Calculated properties

| crystal | space group | case | functional | remark | result |
|---|---|---|---|---|---|
| CaHfN2 | #141 | - | PBEsol | - | atomic volume 12.7 Å³ per atom |
| S2SeSr4Te | #65 | - | PBEsol | - | εs 13.8 |
| Al6Ga2Ru | #189 | - | r2SCAN+SOC | - | calculated energy gap 0.00 eV |
| TaAuAl | P-62m | - | MS1 | - | formation energy from the elements -0.20 eV per atom |
| IrNaSe2 | #166 | - | PBEsol | - | atomic volume 20.3 Å³ per atom |
| AlTe | R3m | - | B3LYP | - | calculated Eg (direct) 2.929 eV |
| Ti3C | Immm | - | PBEsol | - | density of states N(E) averaged over approximately EF ± 0.2 eV 0.949 states/eV per atom; mean Fermi velocity ⟨vF⟩ 2.259 10⁵ m/s |
| Mg2Rh | #15 | - | r2SCAN+SOC | - | atomic volume 16.4 Å³ per atom |
| BeTe | P-3m1 | - | LDA | - | atomic volume 22.0 Å³ per atom |
| Ba2Pd | #139 | at the lattice parameters of Sr2Pd | LAK | - | density of states N(E) averaged over approximately EF ± 0.2 eV 0.760 states/eV per atom; mean Fermi velocity ⟨vF⟩ 3.101 10⁵ m/s |
| HfO8Si2Th | #119 | - | PBEsol | - | εs 13.2 |
| Cd3Mg2S5 | #166 | biaxially strained by +2% in the (10-10) plane | r2SCAN | without LO-TO splitting | top zone-centre optical mode 358 cm⁻¹ |
| Cd2Hg2S5Zn | #160 | - | r2SCAN | - | atomic volume 24.4 Å³ per atom |
| CdS2Te2Zn3 | #38 | - | rev-vdW-DF2 | - | hole eff. mass (directional harmonic avg.) 0.202 m0 |
| Al4GaP5 | #82 | biaxially strained by +1% in the (110) plane | r2SCAN | - | εs 10.0 |
| Br2HIn | #194 | - | HSE06+D3 | - | calculated Eg (direct) 2.253 eV |